Relaxed structures from a DFT study of Mn substituting for Co at the coincidence interface of Si-terminated CoSi2(111) with Ta-terminated WC-type TaN(0001)

They can include metastable forms and reference structures, such as a clean host or a free molecule. Learned potentials proposed many of the starting structures, and made any amorphous part.

A periodic cell (Co35N36Si70Ta48), relaxed in r2SCAN with the first 45 atoms held:
189
Lattice="9.3964 3.255 0 -7.5171 6.51 0 -0.1639 0.9145 26.5371" pbc="T T T"
Si 1.687 0.742 0.128
Si -0.131 4.011 0.103
Si 3.576 4.045 0.129
Si 7.318 3.988 0.099
Si -3.946 4.058 0.101
Si -2.024 7.272 0.135
Si 1.707 7.274 0.096
N 1.868 2.199 21.622
N -0.972 2.737 21.575
N 6.531 3.838 21.599
N 3.727 4.382 21.619
N 0.939 4.903 21.608
N -1.88 5.462 21.583
N -4.708 6.033 21.604
N 5.61 6.568 21.572
N -2.832 8.194 21.626
N 2.803 7.103 21.67
N -0.011 7.632 21.677
N 1.852 9.805 21.669
Ta 0.573 3.221 23.025
Ta 5.259 4.99 23.018
Ta -3.072 6.56 23.031
Ta -2.212 3.837 23.082
Ta 8.086 4.396 23.073
Ta 2.438 5.461 23.113
Ta -0.325 5.97 23.085
Ta -5.94 7.055 23.11
Ta 4.397 7.661 23.074
Ta -1.253 8.77 23.114
Ta 3.425 2.756 23.169
Ta 1.547 8.18 23.328
Si 5.187 3.729 25.204
Si 1.699 3.808 25.207
Si 3.328 7.011 25.234
Si -0.369 7.232 25.238
Si -4.138 7.261 25.209
Si 1.672 10.322 25.232
Si -2.219 3.852 25.54
Co -0.35 2.758 25.626
Co -2.204 6.015 25.647
Co 5.301 6.028 25.629
Co -5.937 5.936 25.697
Co 1.456 6.027 25.702
Co -0.284 9.345 25.703
Co 3.421 2.764 26.134
Si -0.186 1.796 1.571
Si -2.05 5.066 1.579
Si 1.693 5.063 1.588
Si 5.45 5.072 1.573
Si -0.175 8.319 1.59
Si 3.572 8.312 1.585
Si 3.571 1.787 1.794
Co -3.942 3.976 2.342
Co -0.18 3.962 2.34
Co 7.328 3.973 2.341
Co 1.655 0.69 2.385
Co 3.579 4.002 2.38
Co -2.028 7.204 2.391
Co 1.695 7.22 2.352
Si -2.066 2.883 3.113
Si 1.688 2.876 3.161
Si 5.461 2.879 3.166
Si -3.946 6.121 3.171
Si -0.162 6.111 3.164
Si 3.576 6.158 3.154
Si 1.665 9.369 3.164
Si -3.965 3.919 4.657
Si -0.19 3.909 4.654
Si 3.562 3.903 4.686
Si 7.318 3.912 4.656
Si -5.838 7.153 4.688
Si -2.072 7.166 4.694
Si 1.68 7.165 4.675
Co -2.086 2.83 5.386
Co 1.686 2.81 5.453
Co 5.45 2.823 5.463
Co -3.959 6.074 5.472
Co -0.198 6.064 5.46
Co 3.561 6.069 5.45
Co 1.666 9.327 5.458
Si -0.209 1.73 6.181
Si 3.571 1.73 6.213
Si -2.082 4.983 6.22
Si 1.684 4.979 6.217
Si 5.437 4.983 6.216
Si -0.203 8.226 6.236
Si 3.549 8.236 6.215
Si -2.121 2.783 7.61
Si 1.689 2.75 7.721
Si 5.453 2.783 7.745
Si -0.211 6.019 7.736
Si 3.563 6.011 7.733
Si 1.642 9.269 7.739
Si -3.968 6.019 7.755
Co -0.296 1.704 8.512
Co 3.596 1.69 8.543
Co 1.697 4.921 8.538
Co 3.508 8.163 8.537
Co -2.098 4.883 8.579
Co 5.472 4.968 8.583
Co -0.219 8.14 8.567
Si -0.165 3.875 9.124
Si -5.856 7.112 9.125
Si 7.276 3.725 9.302
Si 3.576 3.841 9.3
Si -4.045 3.887 9.29
Si -2.071 7.082 9.358
Si 1.646 7.08 9.351
Co -2.047 2.743 10.082
Si -0.201 1.518 10.737
Si 1.705 4.939 10.753
Si -2.135 4.996 10.823
Si -3.948 8.13 10.796
Si 3.503 8.13 10.802
Si 5.336 4.861 10.855
Si -0.209 8.137 10.868
Co -5.858 7.052 11.355
Co -3.847 3.769 11.739
Co 7.202 3.823 11.734
Co 3.443 3.874 11.767
Co -1.963 7.021 11.86
Co 1.556 7.016 11.867
Si -0.158 5.122 12.148
Si 5.257 2.732 12.2
Si -4.097 5.995 12.247
Si 3.61 6.085 12.191
Si 1.65 2.581 12.257
Si -1.825 2.704 12.307
Si 1.709 9.354 12.27
Ta 5.328 4.951 14.138
Ta 3.423 2.804 14.328
Ta 2.45 5.469 14.347
Ta -5.942 7.123 14.252
Ta 4.405 7.658 14.314
Ta 0.521 3.361 14.355
Ta -2.232 3.947 14.392
Ta 8.144 4.385 14.351
Ta -0.321 6.115 14.399
Ta -3.091 6.645 14.438
Ta -1.205 8.73 14.394
Ta 1.569 8.15 14.453
N 1.857 2.246 15.783
N -0.984 2.781 15.826
N 6.57 3.881 15.789
N 3.753 4.407 15.769
N 0.912 4.957 15.85
N -4.709 6.037 15.798
N 5.617 6.577 15.776
N 2.824 7.096 15.842
N 1.876 9.831 15.818
N -1.885 5.518 15.882
N 0.008 7.676 15.903
N -2.815 8.244 15.851
Ta 5.31 4.948 17.222
Ta -5.965 7.12 17.248
Ta 3.43 2.781 17.256
Ta 0.61 3.316 17.26
Ta -2.211 3.863 17.269
Ta 8.13 4.407 17.261
Ta 2.497 5.486 17.267
Ta -0.324 6.035 17.301
Ta -3.15 6.583 17.286
Ta 4.37 7.658 17.256
Ta 1.563 8.204 17.309
Ta -1.265 8.755 17.288
N 1.867 2.224 18.712
N -0.958 2.765 18.713
N 6.558 3.861 18.71
N 3.743 4.397 18.707
N 0.931 4.937 18.723
N -1.892 5.483 18.727
N -4.72 6.028 18.714
N 5.616 6.567 18.702
N 2.806 7.11 18.738
N -2.835 8.207 18.729
N 1.866 9.823 18.734
N -0.008 7.657 18.752
Ta 5.302 4.933 20.148
Ta 3.427 2.764 20.183
Ta 0.613 3.3 20.16
Ta -2.211 3.847 20.157
Ta 8.121 4.382 20.172
Ta 2.492 5.477 20.186
Ta -0.319 6.018 20.189
Ta -3.148 6.566 20.167
Ta -5.971 7.103 20.182
Ta 4.364 7.654 20.172
Ta 1.551 8.188 20.238
Ta -1.269 8.73 20.192

A periodic cell (Co34MnN36Si70Ta48, net moment 0.8 μB), relaxed in r2SCAN with the first 45 atoms held:
189
Lattice="9.3964 3.255 0 -7.5171 6.51 0 -0.1639 0.9145 26.5371" pbc="T T T"
Si 1.687 0.742 0.128
Si -0.131 4.011 0.103
Si 3.576 4.045 0.129
Si 7.318 3.988 0.099
Si -3.946 4.058 0.101
Si -2.024 7.272 0.135
Si 1.707 7.274 0.096
N 1.868 2.199 21.622
N -0.972 2.737 21.575
N 6.531 3.838 21.599
N 3.727 4.382 21.619
N 0.939 4.903 21.608
N -1.88 5.462 21.583
N -4.708 6.033 21.604
N 5.61 6.568 21.572
N -2.832 8.194 21.626
N 2.803 7.103 21.67
N -0.011 7.632 21.677
N 1.852 9.805 21.669
Ta 0.573 3.221 23.025
Ta 5.259 4.99 23.018
Ta -3.072 6.56 23.031
Ta -2.212 3.837 23.082
Ta 8.086 4.396 23.073
Ta 2.438 5.461 23.113
Ta -0.325 5.97 23.085
Ta -5.94 7.055 23.11
Ta 4.397 7.661 23.074
Ta -1.253 8.77 23.114
Ta 3.425 2.756 23.169
Ta 1.547 8.18 23.328
Si 5.187 3.729 25.204
Si 1.699 3.808 25.207
Si 3.328 7.011 25.234
Si -0.369 7.232 25.238
Si -4.138 7.261 25.209
Si 1.672 10.322 25.232
Si -2.219 3.852 25.54
Co -0.35 2.758 25.626
Co -2.204 6.015 25.647
Co 5.301 6.028 25.629
Co -5.937 5.936 25.697
Co 1.456 6.027 25.702
Co -0.284 9.345 25.703
Co 3.421 2.764 26.134
Si -0.17 1.853 1.573
Si -5.802 5.11 1.584
Si -2.033 5.12 1.58
Si 1.708 5.12 1.587
Si 5.467 5.128 1.574
Si -0.156 8.379 1.588
Si 3.599 1.868 1.791
Co -3.914 4.038 2.343
Co -0.166 4.025 2.347
Co 7.349 4.043 2.344
Co 1.719 7.289 2.35
Co 1.682 0.761 2.375
Co 3.596 4.075 2.384
Co -2.004 7.274 2.387
Si -3.917 6.2 3.149
Si -2.043 2.954 3.15
Si 1.709 2.953 3.157
Si 5.486 2.963 3.16
Si -0.136 6.188 3.154
Si 3.603 6.234 3.156
Si 1.692 9.452 3.157
Si 1.72 0.795 4.681
Si -3.911 4.054 4.662
Si -0.155 4.051 4.667
Si 3.604 4.054 4.689
Si 7.362 4.059 4.664
Si -2.023 7.316 4.692
Si 1.727 7.305 4.669
Co -2.037 2.974 5.448
Co 1.724 2.964 5.445
Co -3.905 6.231 5.432
Co -0.145 6.223 5.446
Co 3.61 6.222 5.444
Co 1.717 9.478 5.445
Co 5.493 2.983 5.453
Si -0.16 1.887 6.203
Si 3.613 1.893 6.208
Si -2.026 5.144 6.21
Si 1.733 5.137 6.212
Si 5.491 5.151 6.242
Si -0.152 8.395 6.222
Si 3.611 8.397 6.174
Si -2.052 3.012 7.741
Si 1.727 2.981 7.732
Si 5.513 3.016 7.739
Si -0.131 6.23 7.737
Si 3.621 6.212 7.736
Si -3.868 6.267 7.717
Si 1.729 9.484 7.734
Co -0.195 1.917 8.519
Co 3.652 1.941 8.523
Co 1.741 5.133 8.524
Co -2.014 5.179 8.525
Co -0.157 8.398 8.54
Co 3.672 8.388 8.457
Co 5.496 5.171 8.588
Si -5.78 7.322 9.098
Si 1.776 7.328 9.209
Si -0.147 4.091 9.321
Si 3.617 4.094 9.343
Si 7.353 4.05 9.319
Si -2.031 7.333 9.332
Si -3.856 4.085 9.363
Si 3.694 8.422 10.708
Si -0.2 1.932 10.753
Si 3.589 1.914 10.767
Si -1.998 5.207 10.751
Si 1.742 5.157 10.78
Si -0.15 8.4 10.776
Si 5.52 5.197 10.865
Co -5.859 7.383 11.299
Co 1.854 7.368 11.474
Co 7.265 3.917 11.773
Co 3.568 4.149 11.801
Co -0.182 4.184 11.769
Co -2.107 7.234 11.908
Mn -3.651 4.118 12.015
Si 0.032 6.441 12.121
Si 1.717 2.913 12.207
Si 5.329 2.95 12.17
Si 3.723 6.356 12.169
Si 1.827 9.56 12.226
Si -1.834 2.728 12.315
Si -4.253 6.342 12.263
Ta 5.317 4.922 14.158
Ta 3.437 2.771 14.292
Ta 2.452 5.449 14.284
Ta -5.966 7.126 14.281
Ta 1.545 8.108 14.343
Ta 0.53 3.298 14.408
Ta -2.231 3.88 14.45
Ta 8.121 4.338 14.361
Ta -3.108 6.543 14.434
Ta 4.379 7.679 14.356
Ta -1.216 8.665 14.362
Ta -0.383 5.963 14.452
N 3.739 4.379 15.734
N 1.864 2.218 15.795
N 6.549 3.832 15.782
N -4.724 6.021 15.827
N 5.594 6.549 15.802
N 2.794 7.065 15.81
N -2.822 8.188 15.835
N 1.865 9.781 15.799
N -0.986 2.73 15.854
N 0.916 4.9 15.863
N -1.92 5.46 15.921
N -0.009 7.612 15.866
Ta 3.427 2.752 17.245
Ta 5.296 4.917 17.221
Ta 0.607 3.283 17.278
Ta -2.225 3.824 17.294
Ta 8.12 4.368 17.265
Ta 2.486 5.457 17.253
Ta -0.33 6.001 17.309
Ta -3.162 6.556 17.293
Ta -5.975 7.089 17.255
Ta 4.351 7.629 17.261
Ta 1.548 8.17 17.279
Ta -1.273 8.721 17.272
N 1.865 2.203 18.715
N -0.964 2.738 18.723
N 6.55 3.835 18.707
N 3.736 4.377 18.703
N 0.928 4.918 18.726
N -1.899 5.464 18.735
N -4.728 6.008 18.719
N 5.604 6.543 18.709
N 2.794 7.09 18.73
N -0.013 7.637 18.743
N -2.841 8.187 18.725
N 1.858 9.796 18.729
Ta 5.297 4.92 20.148
Ta 3.425 2.754 20.181
Ta 0.611 3.289 20.164
Ta -2.215 3.835 20.163
Ta 8.117 4.369 20.173
Ta 2.489 5.466 20.183
Ta -0.322 6.007 20.19
Ta -3.152 6.556 20.17
Ta -5.975 7.092 20.183
Ta 4.358 7.642 20.173
Ta 1.547 8.177 20.231
Ta -1.272 8.719 20.188

A periodic cell (Co34MnN36Si70Ta48, net moment 0.6 μB), relaxed in r2SCAN with the first 45 atoms held:
189
Lattice="9.3964 3.255 0 -7.5171 6.51 0 -0.1639 0.9145 26.5371" pbc="T T T"
Si 1.687 0.742 0.128
Si -0.131 4.011 0.103
Si 3.576 4.045 0.129
Si 7.318 3.988 0.099
Si -3.946 4.058 0.101
Si -2.024 7.272 0.135
Si 1.707 7.274 0.096
N 1.868 2.199 21.622
N -0.972 2.737 21.575
N 6.531 3.838 21.599
N 3.727 4.382 21.619
N 0.939 4.903 21.608
N -1.88 5.462 21.583
N -4.708 6.033 21.604
N 5.61 6.568 21.572
N -2.832 8.194 21.626
N 2.803 7.103 21.67
N -0.011 7.632 21.677
N 1.852 9.805 21.669
Ta 0.573 3.221 23.025
Ta 5.259 4.99 23.018
Ta -3.072 6.56 23.031
Ta -2.212 3.837 23.082
Ta 8.086 4.396 23.073
Ta 2.438 5.461 23.113
Ta -0.325 5.97 23.085
Ta -5.94 7.055 23.11
Ta 4.397 7.661 23.074
Ta -1.253 8.77 23.114
Ta 3.425 2.756 23.169
Ta 1.547 8.18 23.328
Si 5.187 3.729 25.204
Si 1.699 3.808 25.207
Si 3.328 7.011 25.234
Si -0.369 7.232 25.238
Si -4.138 7.261 25.209
Si 1.672 10.322 25.232
Si -2.219 3.852 25.54
Co -0.35 2.758 25.626
Co -2.204 6.015 25.647
Co 5.301 6.028 25.629
Co -5.937 5.936 25.697
Co 1.456 6.027 25.702
Co -0.284 9.345 25.703
Co 3.421 2.764 26.134
Si -0.178 1.785 1.572
Si 1.701 5.048 1.588
Si -2.039 5.052 1.579
Si 5.463 5.059 1.576
Si -0.161 8.309 1.589
Si 3.587 8.298 1.585
Si 3.588 1.771 1.792
Co -0.172 3.944 2.345
Co -3.924 3.958 2.344
Co 7.341 3.961 2.343
Co 1.669 0.677 2.381
Co 3.59 3.985 2.379
Co -2.01 7.191 2.39
Co 1.711 7.204 2.353
Si -2.052 2.861 3.144
Si 1.702 2.859 3.157
Si 5.478 2.864 3.161
Si -3.928 6.105 3.156
Si -0.145 6.092 3.158
Si 3.596 6.138 3.153
Si 1.681 9.355 3.155
Si -3.929 3.885 4.662
Si -0.172 3.872 4.664
Si 3.596 3.873 4.69
Si 7.346 3.881 4.661
Si -5.816 7.126 4.683
Si -2.038 7.124 4.696
Si 1.715 7.124 4.674
Co -2.061 2.79 5.436
Co 1.712 2.781 5.444
Co -3.931 6.046 5.443
Co 3.603 6.035 5.447
Co 1.7 9.285 5.441
Co 5.483 2.782 5.453
Co -0.158 6.026 5.45
Si -0.178 1.693 6.17
Si 3.598 1.698 6.21
Si -2.05 4.947 6.209
Si 1.721 4.942 6.216
Si 5.477 4.937 6.239
Si -0.166 8.186 6.225
Si 3.591 8.197 6.205
Si -2.078 2.722 7.734
Si 1.707 2.716 7.731
Si 5.508 2.717 7.743
Si 3.611 5.936 7.739
Si -3.925 5.978 7.731
Si -0.177 5.955 7.742
Si 1.712 9.174 7.728
Co -0.219 1.583 8.455
Co 3.633 1.649 8.521
Co -2.072 4.883 8.523
Co 1.719 4.885 8.528
Co -0.154 8.1 8.543
Co 3.611 8.078 8.522
Co 5.479 4.858 8.583
Si -5.811 7.049 9.099
Si -0.184 3.752 9.2
Si -3.906 3.76 9.342
Si 3.587 3.795 9.323
Si -2.031 7.026 9.337
Si 1.726 7.03 9.331
Si 7.334 3.728 9.365
Si -0.21 1.496 10.712
Si -2.062 4.823 10.781
Si 1.714 4.83 10.764
Si -0.141 8.034 10.777
Si -3.9 8.106 10.758
Si 3.614 8.076 10.771
Si 5.492 4.777 10.865
Co -5.75 7.01 11.3
Co -0.195 3.638 11.455
Co -3.834 3.703 11.798
Co 3.497 3.864 11.78
Co -1.949 6.943 11.806
Co 1.716 7.08 11.867
Mn 7.246 3.501 12.002
Si -0.059 5.697 12.082
Si -1.968 2.485 12.184
Si 1.693 2.521 12.222
Si -4.024 5.927 12.217
Si 3.65 6.018 12.172
Si 5.163 2.616 12.29
Si 1.936 9.375 12.266
Ta 5.311 4.956 14.152
Ta 3.407 2.827 14.348
Ta 0.543 3.376 14.348
Ta -2.214 3.92 14.317
Ta 2.421 5.49 14.34
Ta -5.93 7.136 14.276
Ta 4.381 7.675 14.29
Ta 8.155 4.388 14.357
Ta -3.1 6.654 14.427
Ta 1.529 8.192 14.418
Ta -1.218 8.743 14.444
Ta -0.353 6.107 14.453
N 5.614 6.588 15.743
N 1.847 2.255 15.793
N -0.98 2.802 15.814
N 6.569 3.892 15.797
N 3.741 4.426 15.773
N -4.711 6.04 15.799
N 2.799 7.111 15.826
N 1.878 9.835 15.824
N 0.905 4.961 15.858
N -1.911 5.514 15.878
N -0.007 7.687 15.918
N -2.835 8.249 15.858
Ta 5.304 4.959 17.219
Ta 4.363 7.663 17.243
Ta 3.422 2.79 17.263
Ta 0.604 3.324 17.262
Ta -2.218 3.869 17.251
Ta 8.126 4.417 17.261
Ta 2.491 5.495 17.265
Ta -0.333 6.039 17.309
Ta -3.158 6.586 17.285
Ta -5.97 7.124 17.253
Ta 1.558 8.211 17.304
Ta -1.273 8.763 17.301
N 1.862 2.228 18.715
N -0.964 2.772 18.71
N 6.555 3.87 18.712
N 3.739 4.405 18.709
N 0.927 4.942 18.725
N -1.899 5.484 18.726
N -4.723 6.029 18.713
N 5.612 6.573 18.696
N 2.802 7.116 18.734
N -2.841 8.209 18.733
N 1.863 9.827 18.733
N -0.01 7.661 18.756
Ta 5.299 4.937 20.147
Ta 3.425 2.767 20.185
Ta 0.61 3.302 20.16
Ta -2.214 3.849 20.153
Ta 8.119 4.385 20.172
Ta 2.489 5.481 20.186
Ta -0.322 6.02 20.19
Ta -3.151 6.568 20.167
Ta -5.973 7.105 20.183
Ta 4.362 7.655 20.169
Ta 1.549 8.191 20.237
Ta -1.271 8.733 20.195

A periodic cell (Co34MnN36Si70Ta48), relaxed in r2SCAN with the first 45 atoms held:
189
Lattice="9.3964 3.255 0 -7.5171 6.51 0 -0.1639 0.9145 26.5371" pbc="T T T"
Si 1.687 0.742 0.128
Si -0.131 4.011 0.103
Si 3.576 4.045 0.129
Si 7.318 3.988 0.099
Si -3.946 4.058 0.101
Si -2.024 7.272 0.135
Si 1.707 7.274 0.096
N 1.868 2.199 21.622
N -0.972 2.737 21.575
N 6.531 3.838 21.599
N 3.727 4.382 21.619
N 0.939 4.903 21.608
N -1.88 5.462 21.583
N -4.708 6.033 21.604
N 5.61 6.568 21.572
N -2.832 8.194 21.626
N 2.803 7.103 21.67
N -0.011 7.632 21.677
N 1.852 9.805 21.669
Ta 0.573 3.221 23.025
Ta 5.259 4.99 23.018
Ta -3.072 6.56 23.031
Ta -2.212 3.837 23.082
Ta 8.086 4.396 23.073
Ta 2.438 5.461 23.113
Ta -0.325 5.97 23.085
Ta -5.94 7.055 23.11
Ta 4.397 7.661 23.074
Ta -1.253 8.77 23.114
Ta 3.425 2.756 23.169
Ta 1.547 8.18 23.328
Si 5.187 3.729 25.204
Si 1.699 3.808 25.207
Si 3.328 7.011 25.234
Si -0.369 7.232 25.238
Si -4.138 7.261 25.209
Si 1.672 10.322 25.232
Si -2.219 3.852 25.54
Co -0.35 2.758 25.626
Co -2.204 6.015 25.647
Co 5.301 6.028 25.629
Co -5.937 5.936 25.697
Co 1.456 6.027 25.702
Co -0.284 9.345 25.703
Co 3.421 2.764 26.134
Si -0.179 1.841 1.575
Si -5.812 5.097 1.585
Si -2.043 5.107 1.581
Si 1.697 5.107 1.588
Si 5.457 5.115 1.575
Si -0.166 8.367 1.589
Si 3.584 1.849 1.791
Co -3.925 4.022 2.345
Co -0.177 4.01 2.35
Co 7.337 4.03 2.347
Co 1.669 0.743 2.38
Co 3.583 4.058 2.382
Co -2.016 7.258 2.388
Co 1.706 7.275 2.353
Si -2.055 2.937 3.157
Si 1.695 2.934 3.161
Si 5.472 2.944 3.158
Si -3.93 6.182 3.156
Si -0.151 6.17 3.16
Si 3.589 6.216 3.155
Si 1.677 9.435 3.161
Si 1.697 0.76 4.685
Si -3.933 4.021 4.665
Si -0.179 4.019 4.672
Si 3.58 4.021 4.688
Si 7.336 4.032 4.67
Si -2.051 7.279 4.693
Si 1.698 7.273 4.675
Co 1.7 2.93 5.45
Co 5.464 2.944 5.447
Co -3.928 6.19 5.441
Co 3.584 6.188 5.442
Co -2.059 2.946 5.46
Co -0.18 6.187 5.455
Co 1.69 9.446 5.45
Si -0.185 1.852 6.215
Si 3.586 1.853 6.211
Si -2.054 5.108 6.245
Si 1.703 5.104 6.204
Si 5.462 5.11 6.231
Si -0.181 8.361 6.227
Si 3.582 8.36 6.176
Si 1.695 2.929 7.744
Si 5.471 2.961 7.738
Si -3.902 6.205 7.727
Si 3.577 6.157 7.737
Si 1.689 9.439 7.741
Si -2.084 2.963 7.754
Si -0.189 6.185 7.752
Co -0.231 1.867 8.535
Co 3.619 1.87 8.52
Co 1.686 5.087 8.505
Co 3.629 8.336 8.456
Co -0.201 8.353 8.54
Co -2.059 5.12 8.589
Co 5.455 5.11 8.562
Si -5.813 7.273 9.106
Si 1.724 7.275 9.202
Si 7.314 4.007 9.325
Si -3.91 4.011 9.35
Si -0.182 4.035 9.352
Si 3.561 4.027 9.352
Si -2.07 7.282 9.367
Si 3.648 8.334 10.706
Si -0.215 1.868 10.782
Si 3.556 1.87 10.782
Si -2.053 5.126 10.849
Si 1.703 5.093 10.761
Si 5.431 5.101 10.834
Si -0.204 8.371 10.783
Co -5.862 7.263 11.305
Co 1.771 7.336 11.462
Co 7.258 3.911 11.768
Co -0.192 4.109 11.822
Mn 3.514 4.096 11.819
Co -3.803 3.979 11.871
Co -2.122 7.203 11.934
Si -0.034 6.369 12.086
Si -1.966 2.757 12.238
Si 1.697 2.783 12.223
Si 5.309 2.922 12.172
Si 3.621 6.305 12.177
Si 1.792 9.518 12.235
Si -4.208 6.2 12.258
Ta 5.33 4.939 14.145
Ta 3.432 2.79 14.282
Ta 8.125 4.356 14.333
Ta 2.457 5.461 14.314
Ta -5.958 7.121 14.269
Ta 4.398 7.668 14.348
Ta 0.546 3.306 14.415
Ta -2.211 3.897 14.417
Ta -0.378 5.975 14.449
Ta -3.099 6.579 14.446
Ta 1.556 8.112 14.353
Ta -1.207 8.678 14.369
N 3.748 4.385 15.736
N 1.867 2.221 15.797
N -0.981 2.745 15.844
N 6.561 3.843 15.774
N -4.716 6.026 15.819
N 5.603 6.562 15.793
N 2.81 7.08 15.816
N -2.812 8.197 15.843
N 1.869 9.792 15.791
N 0.919 4.909 15.873
N -1.909 5.476 15.915
N -0.002 7.626 15.868
Ta 3.432 2.759 17.245
Ta 5.303 4.925 17.216
Ta 0.61 3.289 17.278
Ta -2.219 3.833 17.283
Ta 8.125 4.377 17.256
Ta 2.493 5.465 17.258
Ta -0.325 6.008 17.309
Ta -3.156 6.563 17.294
Ta -5.971 7.096 17.251
Ta 4.359 7.637 17.259
Ta 1.555 8.178 17.279
Ta -1.267 8.729 17.272
N 1.868 2.207 18.715
N -0.962 2.744 18.72
N 6.555 3.842 18.704
N 3.741 4.382 18.703
N 0.932 4.923 18.728
N -1.895 5.466 18.734
N -4.725 6.013 18.718
N 5.61 6.549 18.704
N 2.799 7.095 18.732
N -0.009 7.643 18.744
N -2.837 8.193 18.726
N 1.861 9.802 18.726
Ta 5.3 4.923 20.146
Ta 3.427 2.756 20.181
Ta 0.612 3.291 20.163
Ta -2.213 3.837 20.161
Ta 8.119 4.372 20.17
Ta 2.491 5.469 20.183
Ta -0.32 6.01 20.19
Ta -3.15 6.559 20.169
Ta -5.973 7.094 20.182
Ta 4.36 7.645 20.172
Ta 1.549 8.18 20.23
Ta -1.27 8.722 20.188

A periodic cell (Co34MnN36Si70Ta48), relaxed in r2SCAN with the first 45 atoms held:
189
Lattice="9.3964 3.255 0 -7.5171 6.51 0 -0.1639 0.9145 26.5371" pbc="T T T"
Si 1.687 0.742 0.128
Si -0.131 4.011 0.103
Si 3.576 4.045 0.129
Si 7.318 3.988 0.099
Si -3.946 4.058 0.101
Si -2.024 7.272 0.135
Si 1.707 7.274 0.096
N 1.868 2.199 21.622
N -0.972 2.737 21.575
N 6.531 3.838 21.599
N 3.727 4.382 21.619
N 0.939 4.903 21.608
N -1.88 5.462 21.583
N -4.708 6.033 21.604
N 5.61 6.568 21.572
N -2.832 8.194 21.626
N 2.803 7.103 21.67
N -0.011 7.632 21.677
N 1.852 9.805 21.669
Ta 0.573 3.221 23.025
Ta 5.259 4.99 23.018
Ta -3.072 6.56 23.031
Ta -2.212 3.837 23.082
Ta 8.086 4.396 23.073
Ta 2.438 5.461 23.113
Ta -0.325 5.97 23.085
Ta -5.94 7.055 23.11
Ta 4.397 7.661 23.074
Ta -1.253 8.77 23.114
Ta 3.425 2.756 23.169
Ta 1.547 8.18 23.328
Si 5.187 3.729 25.204
Si 1.699 3.808 25.207
Si 3.328 7.011 25.234
Si -0.369 7.232 25.238
Si -4.138 7.261 25.209
Si 1.672 10.322 25.232
Si -2.219 3.852 25.54
Co -0.35 2.758 25.626
Co -2.204 6.015 25.647
Co 5.301 6.028 25.629
Co -5.937 5.936 25.697
Co 1.456 6.027 25.702
Co -0.284 9.345 25.703
Co 3.421 2.764 26.134
Si -0.104 1.886 1.579
Si -5.737 5.14 1.59
Si -1.964 5.146 1.581
Si 1.77 5.154 1.588
Si 5.533 5.157 1.575
Si -0.095 8.409 1.589
Si 3.693 1.913 1.794
Co -3.838 4.072 2.348
Co -0.087 4.06 2.349
Co 7.427 4.079 2.347
Co 1.771 0.803 2.373
Co 3.67 4.117 2.386
Co -1.925 7.304 2.395
Co 1.79 7.326 2.352
Si -3.829 6.238 3.15
Si -1.954 2.994 3.162
Si 1.801 2.997 3.163
Si 5.574 3.004 3.163
Si -0.048 6.227 3.168
Si 3.687 6.279 3.16
Si 1.782 9.496 3.156
Si 1.889 0.875 4.686
Si -3.748 4.128 4.667
Si 0.013 4.117 4.665
Si 3.77 4.144 4.69
Si 7.526 4.139 4.667
Si -1.855 7.383 4.696
Si 1.871 7.379 4.67
Co -3.732 6.306 5.44
Co 1.896 9.56 5.448
Co -1.856 3.062 5.465
Co 1.908 3.051 5.46
Co 5.66 3.059 5.45
Co 0.019 6.279 5.471
Co 3.769 6.321 5.451
Si 0.028 1.976 6.205
Si 3.798 1.98 6.226
Si -5.609 5.228 6.206
Si 1.916 5.229 6.228
Si 5.662 5.237 6.209
Si 0.025 8.469 6.197
Si -1.845 5.228 6.259
Si 2.024 3.137 7.732
Si 5.744 3.096 7.732
Si -3.63 6.366 7.684
Si 3.844 6.362 7.73
Si 1.99 9.614 7.723
Si -1.781 3.131 7.753
Si 0.089 6.315 7.753
Co 0.137 2.08 8.536
Co -5.474 5.283 8.533
Co 5.727 5.283 8.528
Co 0.138 8.493 8.509
Co 3.901 2.017 8.57
Co -1.804 5.311 8.65
Co 1.996 5.276 8.56
Si 7.632 4.186 9.116
Si -5.541 7.484 9.106
Si -3.622 4.138 9.313
Si 3.883 4.21 9.317
Si 2.024 7.442 9.276
Si -1.687 7.49 9.342
Si 0.106 4.262 9.373
Mn -3.717 6.452 10.182
Si 0.274 2.175 10.765
Si 4.046 2.172 10.81
Si -5.467 5.129 10.756
Si 2.071 5.321 10.83
Si 5.869 5.319 10.792
Si 0.19 8.572 10.762
Si -1.672 5.311 10.959
Co 7.835 4.233 11.332
Co 2.184 7.511 11.701
Co 3.928 4.18 11.8
Co -1.799 7.474 11.829
Co -3.504 4.267 11.888
Co 0.256 4.405 11.908
Si -1.546 2.979 12.242
Si 2.003 2.994 12.179
Si 5.994 3.271 12.229
Si 4.028 6.314 12.177
Si 0.282 6.649 12.223
Si -4.479 6.815 12.279
Si 2.093 9.713 12.271
Ta 2.396 5.419 14.162
Ta 3.414 2.704 14.327
Ta 8.038 4.324 14.256
Ta 5.216 4.881 14.278
Ta 4.295 7.663 14.334
Ta 0.501 3.267 14.357
Ta -2.314 3.847 14.43
Ta -0.452 5.939 14.437
Ta -3.164 6.491 14.39
Ta -6.005 7.109 14.377
Ta 1.49 8.121 14.355
Ta -1.301 8.612 14.429
N 3.689 4.355 15.746
N 1.829 2.209 15.818
N -1.024 2.716 15.816
N 6.499 3.81 15.788
N 0.876 4.877 15.803
N -4.765 5.994 15.839
N 5.538 6.533 15.818
N 2.744 7.052 15.78
N 1.809 9.775 15.797
N -1.959 5.431 15.903
N -0.047 7.587 15.865
N -2.877 8.148 15.859
Ta 8.084 4.356 17.247
Ta 5.262 4.904 17.237
Ta 2.45 5.441 17.229
Ta 3.39 2.737 17.259
Ta 0.573 3.271 17.26
Ta -2.256 3.807 17.282
Ta -0.361 5.983 17.296
Ta -3.193 6.535 17.291
Ta -6.012 7.076 17.27
Ta 4.318 7.613 17.26
Ta 1.512 8.154 17.277
Ta -1.306 8.702 17.287
N 1.838 2.195 18.719
N -0.986 2.729 18.711
N 6.53 3.826 18.708
N 3.707 4.369 18.703
N 0.906 4.907 18.712
N -1.921 5.451 18.729
N -4.751 5.995 18.72
N 5.581 6.535 18.71
N 2.769 7.078 18.722
N -0.035 7.623 18.744
N -2.865 8.172 18.728
N 1.83 9.786 18.727
Ta 3.412 2.748 20.184
Ta 0.598 3.284 20.159
Ta -2.226 3.829 20.16
Ta 8.105 4.365 20.17
Ta 5.284 4.915 20.151
Ta 2.476 5.461 20.177
Ta -0.333 6 20.185
Ta -3.163 6.549 20.17
Ta -5.988 7.086 20.186
Ta 4.345 7.636 20.173
Ta 1.535 8.171 20.229
Ta -1.283 8.713 20.191
